| compound | symmetry | system | functional | remark | result |
|---|---|---|---|---|---|
| InGaZnO$_4$ | P2/m | Al$_{Ga}$-Li$_{Zn}$, Ga and Zn ordered in rows, charge -1, atom: Li with 5 O at 1.95 to 2.47 Å, part of the defect | HSE06 ΔSCF on r2SCAN geometries | such values missed their lab check, which had only other elements | core-level Li 1s binding-energy shift (relative to Li on Zn's site at charge -1) 0.02 eV |
| surface reaction Ru(CO)$_3$_ads → Ru(CO)$_2$_ads + CO_ads on RuAl(100), Al termination | - | - | harmonic transition-state theory on optB88-vdW//rev-vdW-DF2 | the same calculation in rev-vdW-DF2 missed its lab check on barriers | log10 of the forward rate constant in s⁻¹ (200 °C) -3.4; log10 of the forward rate constant in s⁻¹ (300 °C) -0.7; log10 of the forward rate constant in s⁻¹ (400 °C) 1.2; log10 of the backward rate constant in s⁻¹ (300 °C, per site at unit coverages) 5.9 |
| gaseous Rh(CO)4 | - | - | ωB97M-V//PBE0-D3(BJ) | - | ground-state spin multiplicity 2 |
| gas-phase dissociative electron attachment e⁻ + 4-NCC6H4NH2 → C6H6N (SMILES Nc1cc[c]cc1) + CN⁻ | - | parent molecule: 4-aminobenzonitrile | PBE0-D3(BJ)//ωB97X-D3(BJ) | not checked against measurements | thermochemical threshold energy at 0 K 2.19 eV |
| the reaction Mo(C2H5)Br3* + H* → MoBr3* + C2H6* on Mo(110) | - | - | harmonic transition-state theory on rev-vdW-DF2 | this method missed its lab check on barriers; a reactant or product has no intact minimum; further bonds break past the saddle | log10 of the forward rate constant in s⁻¹ (200 °C, per site at unit coverages) 2.4; log10 of the forward rate constant in s⁻¹ (300 °C, per site at unit coverages) 4.3; log10 of the forward rate constant in s⁻¹ (400 °C, per site at unit coverages) 5.7 |
| the reaction SiFI3* → SiI3* + F* on Si-terminated NiSi2(111) | - | - | harmonic transition-state theory on optB88-vdW//rev-vdW-DF2 | the same calculation in rev-vdW-DF2 missed its lab check on barriers; the path may rise further; only an estimate, as no saddle converged | log10 of the forward rate constant in s⁻¹ (200 °C) 9.1; log10 of the forward rate constant in s⁻¹ (300 °C) 9.7; log10 of the forward rate constant in s⁻¹ (400 °C) 10.1; log10 of the backward rate constant in s⁻¹ (300 °C, per site at unit coverages) 0.0; log10 of the reaction probability per collision from the gas (300 °C) -1.1 |
| WC | P-6m2 | substrate-free layer, 0.71 nm thick, parallel to the (0001) plane, 5 atomic layers, both faces W-terminated, 300 K, current along [11-20] | r2SCAN meta-GGA | not checked against measurements | ballistic conductance per width 4.74 G₀/nm; ballistic conductance per cross-sectional area 0.517 ×10¹⁵ S/m²; ratio to the bulk's ballistic conductance per area 1.96; ratio to the bulk's conductivity (at the same constant relaxation time) 1.75 |
| isolated I⁰–Cs⁰ atom pair | - | lowest electronic state found, relative to the separate atoms | scalar-relativistic Hartree-Fock | not checked against measurements | interaction energy (1.4 Å apart) 90.24 eV; interaction energy (1.5 Å apart) 65.85 eV; interaction energy (1.6 Å apart) 48.49 eV; interaction energy (1.8 Å apart) 26.50 eV; interaction energy (2 Å apart) 14.31 eV; interaction energy (2.2 Å apart) 6.734 eV |
| Ir(111), with a quarter layer of O in fcc hollows (2×2) | - | C atom (in C4H10AlO; bonded to 3 H and C; C-C 1.52 Å) of reacted AlMe2(OiPr) (split into C4H10AlO (on Ir and O) and CH3 (on O)), coverage 0.98 per nm² | r2SCAN ΔSCF on r2SCAN+rVV10 geometries | not checked against measurements; other products may be lower | core-level C 1s binding-energy shift (relative to C bonded to 3 H and C in gaseous AlMe2(OiPr), after adding the adsorbate-free surface's work function) -0.42 eV; initial-state part of the C 1s shift (relative to C bonded to 3 H and C in gaseous AlMe2(OiPr), after adding the adsorbate-free surface's work function) 1.29 eV; final-state (screening) part of the C 1s shift (relative to C bonded to 3 H and C in gaseous AlMe2(OiPr), after adding the adsorbate-free surface's work function) -1.71 eV |
| amorphous In-Zn oxide (In:Zn = 1:1) | - | In atom (bonded to 5 O; to 6 O without the defect; 2.35 Å from the defect) at an O vacancy (charge +2; the missing O was bonded to 4 In; nearest metals In at 2.3 Å, In at 2.3 Å, In at 2.3 Å, In at 2.5 Å and In at 3.3 Å) | r2SCAN meta-GGA | such values missed their lab check, which had only other elements; a learned potential made the glass; the structure isn't a minimum in HSE06; includes a lasting rearrangement of the glass | quadrupole coupling C_Q of ¹¹⁵In 274 MHz; field-gradient asymmetry η 0.49 |
| removal of CF$_3$ from gaseous CF$_3$CH$_2$OCF$_2$CHF$_2$ to leave CHF$_2$CF$_2$OCH$_2$ | - | parent molecule: 1,1,2,2-tetrafluoroethyl 2,2,2-trifluoroethyl ether | ωB97M-V//ωB97X-D3(BJ) | not checked against measurements | bond dissociation energy at 0 K 4.14 eV |
| pristine W(110) | - | reaction Mo(CO)6 → Mo(CO)5* + CO* at a full inhibitor layer of iodoethane (bound by EtI → C2H4* + I* + ½ H2; 2.7 per nm²), 1.48 nm² cell | optB88-vdW//r2SCAN+rVV10 | not checked against measurements; from a constrained structure, not a true saddle; the inhibitors move aside, over an unknown barrier; the top may be a constrained point on the way into the layer | transition-state energy (relative to the separated reactants) 0.17 eV; shift of the transition-state energy by the inhibitor (inhibited less uninhibited surface, each at its best site) 4.67 eV |